Calculated properties

Task: estimate the r2SCAN-D4/SMD//B3LYP-D4 with 12 explicit outer waters result for the complexation reaction [Al(H2O)6]³⁺ + C6H4O2²⁻ = [Al(C6H4O2)(H2O)4]⁺ + 2 H2O in water (ligand, in any protonation state: catecholate) (remark: the same calculation in ωB97M-V/SMD missed its lab check; the method's mean absolute error on like measurements is 1.9 log units).
Answer: log10 of the binding constant at 25 °C 17.8

Q: What does r2SCAN-D4//ωB97X-D3(BJ) give for electron-impact cracking of TiF2 gas to TiF⁺ + F + 2e⁻ (remark: not checked against measurements)?
A: The thermochemical threshold energy at 0 K is 13.58 eV.

Task: estimate the rev-vdW-DF2 result for the reaction CH2NC(CH3)NCH* → CH2NC(CH3)NC* + H* on Ni-terminated δ-Ni2Si(100) (axes b < a < c).
Answer: C-H distance in the transition state (breaking bond) 1.60 Å, magnitude of the transition state's imaginary frequency (rigid slab) 618 cm-1, net Bader charge on the adsorbate in the transition state -0.91 e and zero-point correction to the forward barrier -0.15 eV

Task: estimate the HSE06 result for Al on Hf's site next to N on O's site in monoclinic HfO2 (P21/c) (charge -1, spin 1/2, on the O site with 3 Hf at a mean 2.08 Å, about C1 symmetry, nucleus: N with 1 Al at 1.99 Å and 2 Hf at 2.17 to 2.20 Å, part of the defect and with the most spin) (remark: this charge is never the stable one).
Answer: isotropic ¹⁴N hyperfine coupling a 20.3 MHz, axial ¹⁴N hyperfine coupling b (A∥ = a + 2b) 37.5 MHz, quadrupole coupling eQVzz/h of ¹⁴N 6.15 MHz, field-gradient asymmetry η 0.25, net spin on the atom (in its Voronoi cell) 0.879 electrons and net s spin on the atom (in its PAW sphere) 0.018 electrons

Q: What does PBE0-D3(BJ) give for gaseous Cr(acnac)3 (acnac: 4-methylamino-3-penten-2-onato)?
A: The Cr-N distance (centre to ligand) is 2.052 Å, the Cr-O distance (centre to ligand) is 1.951 Å, the intrinsic atomic orbital charge on the central Cr is 1.42 e and the Bader charge on the central Cr is 1.86 e.

Q: What does r2SCAN give for a Ga atom (bonded to 5 O; 4.00 Å from the defect) at an O vacancy holding two H (charge +2; as one H on metal and a hydroxyl; the missing O was bonded to 1 In and 3 Zn; nearest metals Zn at 1.8 Å, In at 2.0 Å, Zn at 2.4 Å, Zn at 2.4 Å and In at 3.6 Å) in amorphous indium gallium zinc oxide with an atomic ratio of In:Ga:Zn = 5:1:6 (remark: not checked against measurements; a learned potential made the glass; includes a lasting rearrangement of the glass; without the cell's charged background, about 0.2 eV higher per unit of positive charge; with the core hole its sign may differ)?
A: The initial-state Ga 1s binding-energy shift (relative to its element's mean in the defect-free film) is 0.11 eV and the initial-state Ga 1s binding-energy shift (relative to the same atom without the defect) is 0.07 eV.

Q: What does RPBE//rev-vdW-DF2 give for the reaction AlCl2* → AlCl* + Cl* on Co(0001) (remark: this method puts whole depositions too far uphill)?
A: The reaction energy (each species adsorbed separately) is -0.20 eV.

Task: estimate the B3LYP-D4/C-PCM with 12 explicit outer waters result for aqueous [Ru(P2O7)(H2O)4]⁻ (octahedral, doublet, ligand bound by 2 phosphoryl O; ligand, in any protonation state: pyrophosphate).
Answer: mean bond length from Ru to the ligand's phosphoryl O 2.006 Å, mean bond length from Ru to water 2.092 Å, number of hydrogen bonds donated to the outer waters 6 and number of hydrogen bonds accepted from the outer waters 10

Task: estimate the scalar-relativistic MP2 result for an isolated pair of neutral Ru and La atoms (lowest electronic state found, classical scattering by the repulsive part of the potential, by centre-of-mass energy) (remark: not checked against measurements; less sure, as one determinant describes the pair poorly; far from CCSD(T), as second order isn't enough).
Answer: momentum-transfer cross section (at 100 eV) 4.95 Å², momentum-transfer cross section (at 300 eV) 3.41 Å² and momentum-transfer cross section (at 1000 eV) 1.98 Å²

Q: What does HSE06 on r2SCAN geometries give for an O atom (bonded to 4 In; 3.05 Å from the defect) at an O vacancy (charge +2; the missing O was bonded to 3 In; nearest metals In at 2.3 Å, In at 2.3 Å, In at 2.5 Å, In at 3.1 Å and In at 3.2 Å) in amorphous indium gallium zinc oxide with an atomic ratio of In:Ga:Zn = 10:1:1 (remark: such values missed their lab check; a learned potential made the glass)?
A: The quadrupole coupling C_Q of ¹⁷O is 3.49 MHz.

Task: estimate the harmonic transition-state theory on rev-vdW-DF2 result for C2H2(ads) → 2 CH(ads) on Rh(111) with 4.0 preadsorbed N atoms per nm² (surface cell area 1.01 nm²) (remark: this method missed its lab check on clean surfaces' barriers; the saddle has no imaginary mode on a rigid slab; any barrier to entering the layer is left out; DFT didn't follow the whole path).
Answer: log10 of the reaction probability per collision from the gas (300 °C, if the layer doesn't block it) 0.0

Q: What does rev-vdW-DF2 give for MoI4 (Cmc21) (remark: open d shells are described poorly without a U)?
A: The highest phonon frequency, without LO-TO splitting is 236 cm-1, the zero-point energy is 0.019 eV/atom and the vibrational entropy at 298 K per mole of formula units is 233.0 J/(mol K).

Task: estimate the RPBE//rev-vdW-DF2 result for SiF adsorbed on Ru/Si-terminated CsCl-type RuSi(110) (remark: the same calculation in rev-vdW-DF2 missed its lab check).
Answer: formation energy (against HF(g), SiH4(g) and H2(g)) -1.34 eV

Q: What does RPBE//r2SCAN+rVV10 give for the etch step (*O)3ZrF + HF(g) → (*O)2ZrF2···*OH (HF adding across the Zr-O back bond; Zr in place of the reacting Si atom) on α-cristobalite SiO2(101) at a single-silanol coverage of 4.9 groups/nm² (1.63 nm² surface cell) (remark: not checked against measurements)?
A: The reaction energy (from the separated reactants to the product) is -0.39 eV and the reaction energy (from the separated reactants to the product, at the best site found) is -0.92 eV.

Q: What does ωB97M-V/SMD//B3LYP-D4 with no outer waters give for H4P2O7(aq) (singlet, closed by a hydrogen bond from an acidic OH to another of its oxygens, protonated at phosphoryl O ×4; ligand, in any protonation state: pyrophosphate)?
A: The HOMO energy is -11.688 eV, the LUMO energy (may be a diffuse state) is 0.635 eV, the continuum solvation energy is -98.5 kJ/mol and the dipole moment is 9.70 D.

Q: What does r2SCAN molecular dynamics give for the recoil ejection of Cl from the surface of initially bare Ru(0001), then modified (added Cl: 11.9 per nm²) (kick along the outward normal to the Cl atom, which has 1 Cl-Ru bond to the surface and is outermost, 0.76 nm² cell at 0 K) (remark: this method missed its lab check on differences between elements' cohesive energies)?
A: The threshold recoil energy is 2.85 eV and the ratio of the threshold recoil energy to the frozen-atom removal energy is 1.00.

Q: What does transition-state theory on ωB97M-V//r2SCAN+rVV10 give for the reaction O-H* + Mo(MeCp)(CO)2(NO) → O-Mo(CO)2(NO)* + MeCpH (Mo(MeCp)(CO)2(NO) = dicarbonyl(methylcyclopentadienyl)(nitrosyl)molybdenum) on hydroxylated monoclinic ZrO2(-111) facet bearing 4.5 bridging OH groups per square nanometer (in-plane cell area 1.33 nm², pressure of the gas 10 Pa) (remark: not checked against measurements; with estimated vibrations)?
A: The Arrhenius activation energy of desorption of the gaseous product (250 °C) is 0.49 eV and the log10 of the rate constant of desorption of the gaseous product in s⁻¹ (250 °C) is 12.6.

Task: estimate the transition-state theory on HSE06-D3(BJ)//r2SCAN+rVV10 result for the reaction InCp → In* + C5H5* (InCp = (cyclopentadienyl)indium) on a-Al2O3 (7.2 OH/nm²) (in-plane cell area 1.11 nm², pressure of the gas 10 Pa) (remark: r2SCAN+rVV10 missed its lab check on sticking probabilities; a higher saddle may lie on the way; one patch of a glass that a learned potential made; other bonds change too; the adsorbed molecule has a nearly broken bond; the slab has a lower form; with estimated vibrations).
Answer: log10 of the rate constant of the reaction from the adsorbed state in s⁻¹ (250 °C) 6.1

Task: estimate the ωB97M-V/SMD//B3LYP-D4 result for the second transition state in the aqueous cleavage of the B-O bond of BF2-OSi(OH)3 (a cluster model of borosilicate glass) by water (helped by H3PO4) (3 further explicit waters, etchant at 1 mol/L, associative path; at this point: 2 H transfers).
Answer: B-O Wiberg bond order (bond to the leaving group) 0.62, intrinsic atomic orbital charge on the central B 1.03 e and intrinsic atomic orbital charge on the leaving O -0.82 e

Q: What does LAK on r2SCAN geometries give for a Zn atom (bonded to 4 O; 3.86 Å from the defect) at an O vacancy (charge 0; the missing O was bonded to 3 In and 1 Ga; nearest metals Ga at 1.6 Å, In at 1.9 Å, In at 2.4 Å, In at 2.4 Å and Ga at 3.5 Å) in amorphous indium gallium zinc oxide with an atomic ratio of In:Ga:Zn = 2:1:2 (remark: such values missed their lab check; a learned potential made the glass)?
A: The quadrupole coupling C_Q of ⁶⁷Zn is 11.6 MHz.

Q: What does HSE06 on r2SCAN geometries give for a Zn atom (bonded to 4 O; to 5 O without the defect; 2.23 Å from the defect) at interstitial H (charge +1; as a hydroxyl; nearest metals Zn at 2.2 Å, Zn at 2.4 Å, Zn at 2.5 Å, Ga at 2.5 Å and In at 2.7 Å) in amorphous indium gallium zinc oxide with an atomic ratio of In:Ga:Zn = 1:1:2 (remark: such values missed their lab check; a learned potential made the glass; the sign means little, as η is near 1)?
A: The quadrupole coupling C_Q of ⁶⁷Zn is -24.0 MHz.

Task: estimate the HISS result for interstitial H near the interface of HfO2/SiO2 on Si(110) (1.7 Å into the amorphous HfO2 from interface 3, the second interface of SiO2 with HfO2, bonded to 1 O at charge +1, bonded to 2 Hf at charge -1) (remark: one site in one model; the same calculation in HSE06 missed its lab check).
Answer: effective correlation energy U (charge 0) -4.27 eV

Task: estimate the r2SCAN on HSE06 geometries result for Ni substituting for Si in 4H-SiC (4H polytype, charge -1, spin 3/2, on the hexagonal site of Si, about C3v symmetry, nucleus: C with 4 Si at 1.87 to 1.90 Å, 4.76 Å from the atom with the most spin, mean of 6 alike) (remark: in a test radical the isotropic part was over 25% off the all-electron value).
Answer: isotropic ¹³C hyperfine coupling a 3.93 MHz and axial ¹³C hyperfine coupling b (A∥ = a + 2b) 0.98 MHz

Task: estimate the r2SCAN+rVV10 result for anatase-type TiO2 with Ti-site co-doping by 2 In and 1 W per 8 formula units (relaxed to zero stress, lowest-energy configuration sampled, SG P1) (remark: not checked against measurements).
Answer: largest displacement of O from its ideal site 0.23 Å

Task: estimate the vdW-DF2 result for the CF/TiN(100) adsorption system with a bare substrate (adsorbed without dissociation, 0.86/nm²) (remark: the same calculation in r2SCAN+rVV10 missed its lab check; at best metastable, as a reacted form is lower in r2SCAN+rVV10).
Answer: adsorption energy (negative if bound) -3.02 eV

Task: estimate the LAK on r2SCAN geometries result for a Zn atom (bonded to 4 O at 1.89 to 1.96 Å) in InGaZnO4 in a low-density amorphous state at 4.75 g/cm³ (pristine, quenched model 8) (remark: such values missed their lab check; a learned potential made the glass).
Answer: quadrupole coupling C_Q of ⁶⁷Zn 14.3 MHz

Task: estimate the r2SCAN+rVV10 result for Mo_i within the layer of freestanding monolayer MoS2 (2H phase) under a biaxial compressive strain of 2% (remark: the same atoms are lower as another defect; such values missed their lab check).
Answer: transition level above valence band (+1/0) 0.13 eV, transition level below conduction band (+1/0) 1.90 eV, transition level relative to the vacuum level (+1/0) -5.98 eV, transition level above valence band (0/-1) 2.06 eV, transition level below conduction band (0/-1) -0.03 eV and transition level relative to the vacuum level (0/-1) -4.04 eV

Task: estimate the ωB97X-D3(BJ) result for gaseous ReOCl3⁺ (doublet, cation of: trichlorooxorhenium).
Answer: Re-O distance 1.643 Å, shortest Re-Cl distance (center to ligand) 2.164 Å, longest Re-Cl distance (center to ligand) 2.170 Å, smallest Cl-Re-Cl angle 100 degrees, largest Cl-Re-Cl angle 111 degrees and smallest Cl-Re-O angle 107 degrees

Task: estimate the ωB97M-V//ωB97X-D3(BJ) result for gaseous SiI (name: iodosilylidyne radical).
Answer: Si 3p share of the orbital emptied by vertical ionization 83 %, I 5p share of the orbital emptied by vertical ionization 14 % and root-mean-square radius of the orbital emptied by vertical ionization 1.8 Å

Q: What does r2SCAN give for a native O interstitial in A-La2O3 (lowest formation energy configuration for each q) (remark: not checked against measurements)?
A: The transition level above valence band (0/-2) is 1.44 eV, the pressure coefficient of the transition level's height above the valence band (0/-2) is -17 meV/GPa and the pressure coefficient of the transition level's depth below the conduction band (0/-2) is 19 meV/GPa.

Q: What does RPBE//rev-vdW-DF2 give for *Al(C2H5)2 + *IrCl(CO)3 → *Al(C2H5)2Cl + *Ir(CO)3 on the mixed Al/Ir-terminated IrAl(110) surface (remark: this method puts whole depositions too far uphill)?
A: The reaction energy (each species adsorbed separately) is -1.00 eV.

Q: What does r2SCAN+rVV10 give for Al-substituted rutile TiO2 (16-f.u. supercell, 2 Al_Ti, 1 oxygen vacancy) (epitaxial (001) film at a biaxial strain of +2%, most stable of the arrangements tested, Cm phase, in the ideal rutile frame with a ≤ b) (remark: not checked against measurements; the rutile cell can't hold a distortion that may lower it; undoped rutile TiO2 comes out much too soft; includes local shifts around the defects)?
A: The mean polar displacement of Ti along a is 0.022 Å, the mean polar displacement of Ti along b is 0.022 Å and the mean polar displacement of Ti along c is 0.019 Å.